{"compound": "amorphous InGaZnO4", "system": "O atom (bonded to 1 Ga and 2 Zn; 2.77 Å from the defect) at an O vacancy holding two H (charge +2; as one H on metal and a hydroxyl; the missing O was bonded to 3 In and 1 Zn; nearest metals In at 1.8 Å, Zn at 2.0 Å, In at 2.4 Å, In at 2.6 Å and Ga at 3.5 Å)", "method": "r2SCAN", "remark": "not checked against measurements; a learned potential made the glass; includes a lasting rearrangement of the glass; without the cell's charged background, about 0.2 eV higher per unit of positive charge; with the core hole its sign may differ", "initial-state oxygen 1s core-electron binding energy minus its mean value in the film without defects [eV]": 0.60, "initial-state O 1s core-level binding energy shift relative to the same atom in the defect-free structure [eV]": 0.23}
{"compound": "amorphous SiO2 with 4.1 OH per nm²", "system": "RuO4 adsorbed on a full inhibitor layer of HCOOH (bound by HCOOH + OH* → CHO2* + H2O; 4.1 per nm²), 1.45 nm² cell, gas at 10 Pa", "method": "transition-state theory on r2SCAN+rVV10", "remark": "not checked against measurements; one patch of a glass that a learned potential made; the slab has a lower form; with estimated vibrations", "log10(θ) at adsorption-desorption equilibrium for the intact molecule, 250 °C, reactions ignored": -5.2}